1. fully OH-capped 4H-SiC(0001) surface, one OH per topmost Si, ordered monolayer of the aminosilane C16H37NSi (O-H* + R-SiMe2(NMe2) → O-SiMe2R* + HNMe2, R = dodecyl), Γ = 2.44 molecules nm⁻², 1/cell: rev-vdW-DF2 (remark: this kind of calculation missed its lab check; on the hexagonally stacked one of this polytype's two terraces; such tilts were far too large) off-normal tilt of the molecular chains 62 °
2. SnO2 in non-crystalline form, one Ar atom, most stable location in one simulation box, center-to-nearest-atom distance in undisturbed glass: 2.3 Å, shortest contact: Ar···O 2.60 Å: rev-vdW-DF2 on r2SCAN+rVV10 geometries (remark: not checked against measurements; a learned potential made the glass) energy of solution from the gas phase (negative if energetically favourable) 1.17 eV
3. NH2NH* → NH2N* + H* on Ir(100): RPBE//rev-vdW-DF2 (remark: not checked against measurements) surface reaction energy ΔE, each adsorbate in its own cell -0.23 eV
4. Sb at the bcc Mo Σ9 (221)[1-10] symmetric tilt GB, area per solute atom of 0.89 nm²: r²SCAN (remark: this method missed its lab check) E_seg,min (from a bulk Mo substitutional site, negative if bound) -1.12 eV
5. baddeleyite-type HfO2, complex formed by a Ti atom occupying a Hf lattice site and an interstitial N atom (Ti_Hf–N_i), N↑ − N↓ equivalent to 0 μB at q = -1 and 1 μB at q = -2, higher-lying local minimum at q = -2: DD-r2SCAN (remark: one charge is never the lowest (negative U)) mass-weighted displacement ΔQ between charge states -1 and -2 4.70 amu^½ Å, largest single-atom relaxation between charge states -1 and -2 0.61 Å
6. Zr-O scission by HO2⁻(aq) (no O-O scission in the anion, ZrO2 modeled as the cluster Zr(OH)3-OZr(OH)3), 3 added explicit waters, c(etchant) = 1 mol/L, via initial addition of the new group to the metal: ωB97M-V/C-PCM//B3LYP-D4 (remark: this method missed its lab check; includes the metal's uptake of water; the metal may hold too few waters; forms with a further bridge, which can be much lower, were left out) G(TS4) − G(separated reactants) for Zr-O cleavage at 25 °C -149.6 kJ/mol, Gibbs energy ΔG of the post-reactive complex relative to the reactants at infinite separation (25 °C) -154.9 kJ/mol
7. calcium and germanium co-doped GaN, rocksalt phase, at 12.5% and 12.5% of the cation sites, respectively, zero stress, one Ga36Ca6Ge6N48 special quasirandom structure (SQS): HSE06 on r2SCAN+rVV10 geometries (remark: not checked against measurements) highest occupied level relative to that of the wurtzite phase, aligned at the anions -0.17 eV, conduction band minimum relative to that of the wurtzite phase, anion-aligned -0.15 eV
8. α-cristobalite SiO2(101) with 4.9 single silanols per nm², etch step (*O)3Si(SH) + HF(g) + H2O(g) → (*O)3SiF + H2O(g) + H2S(g) (HF replacing SH, with H2O as the proton's relay), 1.63 nm² cell: HSE06-D3(BJ)//r2SCAN+rVV10 (remark: r2SCAN+rVV10 missed its lab check on barriers) E_act (adsorbed reactants → TS) 1.41 eV
9. HfSi2 (Cmcm, No. 63), suspended 1.3 nm diameter [100]-oriented nanowire, Hf10Si20 per period, 30 atoms in total: r²SCAN (remark: partly reconstructed from the ideal cut) mean bond-length relaxation (d_relaxed − d_ideal)/d_ideal from the ideal cut -0.6 %, maximum internuclear distance across the wire 11.7 Å
10. reaction Cu(hfac)(cod)* → Cu(cyclo[CH2CH2CHCHCH2CHCHCH])(hfac)* + H* on Al-terminated θ-CuAl2(001) precovered with 15.9 Al per nm², 1.83 nm² cell, cod: 1,5-cyclooctadiene, hfac: hexafluoroacetylacetonate: r2SCAN+rVV10//rev-vdW-DF2 (remark: the same calculation in rev-vdW-DF2 missed its lab check on clean surfaces' barriers) TS energy vs. gas-phase reactant -1.43 eV, difference in gas-referenced transition-state energy between the covered and clean surfaces (covered − clean) 0.34 eV
11. oxygen vacancy near the HfO2/Si(001) interface, 2.7 Å into the amorphous HfO2 from interface 1, the upper (001) face of Si against HfO2, total charge 0, reaction: the O vacancy + H2 → 2 H on its cations: r²SCAN (remark: one path at one site in one model; the H2 is bound to the site; not checked against measurements) final-state energy relative to the isolated neutral site and gas-phase H2 -1.52 eV
12. bare Ru(0001), band of the antisymmetric C-H stretch of CH3 bonded to Al (2 modes per cell) at the reacting site after the step AlMe3 → AlMe2* + Me*, 1.0 nm² cell: rev-vdW-DF2 (remark: such values missed their lab check in r2SCAN+rVV10; the product may have lower forms) intensity-weighted average harmonic wavenumber 3008 cm-1
13. MgO, Nb atom occupying a Mg lattice site (Nb_Mg), spin state with total moment 2 μB for defect charge +1 and 3 μB for defect charge 0: HSE (remark: the carrier changes its orbital on the way; such barriers missed their lab check, and real ones can be far lower) classical electron-capture energy barrier from the crossing of the configuration-coordinate curves, initial charge +1 0.08 eV, Marcus-theory energy barrier to electron capture, initial charge +1 0.08 eV, Marcus barrier for hole capture in charge state 0 2.35 eV
14. the reaction HCOOH* + F* → HCOO* + HF* on Rh(111) precovered with 9.9 F per nm², 1.01 nm² cell: harmonic transition-state theory on rev-vdW-DF2 (remark: this method missed its lab check on clean surfaces' barriers; only an estimate, as no saddle converged) common logarithm of the rate constant of the forward reaction in s⁻¹ per site, at 200 °C and unit coverages 7.0, common logarithm of the rate constant of the forward reaction in s⁻¹ per site, at 300 °C and unit coverages 7.9, common logarithm of the rate constant of the forward reaction in s⁻¹ per site, at 400 °C and unit coverages 8.5
15. K substituting for Au at the Σ7 (321)[-111] symmetric tilt grain boundary in fcc Au, one K atom per 0.32 nm² of boundary, pulled along its normal at 0 K with the lateral lattice held, 44-site bicrystal 5.1 Å across at its narrowest with boundaries 12 Å apart: r²SCAN (remark: not checked against measurements; the boundary with K gave way in part first, so it may depend much on the loading steps) theoretical tensile strength change compared with the solute-free boundary -31.8 %
16. Si(001)-(2×1) surface terminated with hydrogen except at the reaction site, band of the antisymmetric Si-C stretch of C bonded to four Si (mixed with the rock of SiH3 bonded to C; the lower in wavenumber of 2 such; 2 modes per cell) at the reacting site after the step Si2H6(g) → SiH3* + SiH3* (at the two atoms of one dimer (bare Si and bare C)), cell area 2.4 nm²: rev-vdW-DF2 (remark: the product may have lower forms; less sure, as it couples to atoms that were held) intensity-weighted average harmonic wavenumber 518 cm-1
17. TaN (P-6m2), S migration by the interstitial mechanism, at rest S takes a site of N and pushes that atom out: RPBE on rescaled r2SCAN geometries (remark: not checked against measurements; the small cell strains the interstitial, raising its energy; the small cell strains the saddle, raising its energy; a lower path may have been missed) energy barrier to diffusion parallel to the (001) plane uncorrected for zero-point vibrations 4.44 eV, ZPE-corrected (001) in-plane migration barrier (ZPE from r2SCAN) 4.42 eV
18. RhSi (Pnma, No. 62), bound P–vacancy pair, with the vacancy on the Rh site,, 5 Rh and 3 Si around P, with one Si hop giving V_Si + Si_Rh: r²SCAN (remark: rough, from a coarse k-mesh) Ω_rel 1.8 Å^3
19. monoclinic ZrO2 (P21/c, No. 14), Ni atom occupying a Zr lattice site (Ni_Zr), charge +2, spin 1, about C1 symmetry, nucleus: Zr with 7 O at 2.03 to 2.38 Å, 2.38 Å from the atom with the most spin: r2SCAN on HSE06 geometries (remark: hardly checked against measurements for such a metal; a lower, rearranged state exists; the isotropic part is numerically unsure by about 3 MHz; the isotropic part lacks core polarization; in a test radical the isotropic part was over 25% off the all-electron value) isotropic hyperfine parameter a for zirconium-91 8.16 MHz
20. polar orthorhombic (Pca21) ZrO2 with Sr on 6.25% of the cation sites and Mo on 6.25% of the cation sites, stress-free, one quasi-random Zr28Sr2Mo2O64 cell, uniform polarization reversal through the tetragonal structure: GGA-PBEsol (remark: not checked against measurements) E_reversed − E_initial (dopants fixed in place) -11.1 meV per formula unit, switched charge density along c divided by two (P_s) 50.5 μC/cm2
21. clean hexagonal La2O3(0001) surface after substitution of 5.8 O nm⁻² by 2 Cl each, removal of one surface atom as LaCl3(g), 1.20 nm² surface cell: HSE06//r2SCAN+rVV10 (remark: not checked against measurements; a rebuilt layer, which a real surface needn't reach; an upper bound) lowest removal energy found among the sites, with any ligands supplied by the surface 5.16 eV
22. MoP (P-6m2, No. 187), WC-type, (0001)[1-100] shear, other stress components relaxed: r²SCAN length of the most stretched Mo–P bond at 0% shear strain 2.453 Å, length of the most stretched Mo–P bond at 1.4% shear strain 2.471 Å, length of the most stretched Mo–P bond at 3.5% shear strain 2.499 Å, length of the most stretched Mo–P bond at 7% shear strain 2.552 Å, length of the most stretched Mo–P bond at 10.5% shear strain 2.615 Å, length of the most stretched Mo–P bond at 14% shear strain 2.695 Å
23. am-Ga2O3, O atom (bonded to 3 Ga; 2.21 Å from the defect) at an O vacancy holding two H (charge +2; as one H on metal and a hydroxyl; the missing O was bonded to 3 Ga; nearest metals Ga at 1.8 Å, Ga at 1.9 Å, Ga at 2.3 Å, Ga at 3.0 Å and Ga at 3.7 Å): LAK on r2SCAN geometries (remark: such values missed their lab check; a learned potential made the glass; the sign means little, as η is near 1) C_Q(¹⁷O) -4.44 MHz
24. Al(CH3CH(CH2)CH3)2(CH2CHCH2) adsorbed on Al-terminated NiAl(100): detailed balance with unit sticking on optB88-vdW//rev-vdW-DF2 (remark: the same calculation in rev-vdW-DF2 missed its lab check on binding energies) log10 k_des(200 °C) in s⁻¹ -14.8, log10 k_des(300 °C) in s⁻¹ -8.8, log10 k_des(400 °C) in s⁻¹ -4.6
25. α-Al2O3 (R-3c, No. 167), complex formed by a Cl atom occupying an O lattice site and a Ga atom occupying an Al lattice site (Cl_O–Ga_Al), lowest-energy configuration for each charge state: DD-r2SCAN (remark: not checked against measurements) lowest principal value of the elastic dipole tensor for q = +1, E_F = E_VBM (positive = expansive) 15.8 eV, middle eigenvalue of the elastic dipole tensor, charge state +1, E_F at the valence band maximum (positive for lattice expansion) 21.8 eV, largest eigenvalue of the defect force-dipole tensor at charge +1, with the Fermi level at the valence band edge (positive when the defect expands the lattice) 34.1 eV
26. gas-phase reaction Zr(CH3O)3Cl + CH3OH → Zr(CH3O)4 + HCl: ωB97M-V on a saddle from the learned potential OrbMol-v2 (remark: not checked against measurements; DFT didn't confirm this saddle) relative electronic energy ΔE of the singlet TS (separated reactants as zero) 20.0 kJ/mol
27. gas-phase reaction RhF6 + CH3CH2OH → Rh(CH3CH2O)F5 + HF: r2SCAN-D4//ωB97X-D3(BJ) (remark: the same calculation in ωB97M-V missed its lab check on activation energies; spin-contaminated) transition-state enthalpy at 298 K relative to the separated reactants, doublet path, step 2 of 2 98.4 kJ/mol
28. amorphous ternary oxide containing indium and gallium in a mole ratio of 2 to 1, In atom (bonded to 5 O at 2.05 to 2.29 Å), defect-free quenched configuration #8: r2SCAN with semicore states (remark: such values missed their lab check, which had only other elements; a learned potential made the glass) C_Q(¹¹⁵In) -264 MHz
29. Mo3Si (Pm-3n, No. 223), Na atom occupying a Si lattice site (Na_Si), element-rich limits at μ_i = μ_i(pure element) or where a vacancy formation energy reaches zero, other compounds neglected: optB86b-vdW on r2SCAN geometries (remark: not checked against measurements) heat of solution of bulk sodium at the Mo-rich limit 3.36 eV, heat of solution of bulk sodium at the Si-rich limit 4.59 eV
30. MgZn3Se4 (P-43m, No. 215), Zr atom occupying a Zn lattice site (Zr_Zn), ordered alloy: r²SCAN d_min(Zr–Se), q = +1 2.62 Å, off-center displacement of Zr (charge state +1) 0.02 Å, d_min(Zr–Se), q = 0 2.68 Å, off-center displacement of Zr (charge state 0) 0.02 Å
31. InGaZnO4 in non-crystalline form, reaction Zn-O + HCl → Zn-Cl + H-O of one molecule with one Zn-O bond, at a single typical bond 1.95 Å long, where the attacked zinc has 4 Zn–O bonds and the leaving oxygen has 2 O–Zn and 2 O–In bonds, the reacting one at 93°, 93° and 127° to the others: PBE0-D3(BJ) on r2SCAN+rVV10 geometries (remark: a learned potential made the glass) computed E_g(Γ) before the molecule arrives 3.34 eV
32. amorphous ternary oxide containing indium and zinc in a mole ratio of 1 to 1, O atom (bonded to 2 In and 2 Zn at 1.94 to 2.27 Å), defect-free quenched configuration #5: r2SCAN with semicore states (remark: such values missed their lab check; a learned potential made the glass; the sign means little, as η is near 1) C_Q(¹⁷O) -0.86 MHz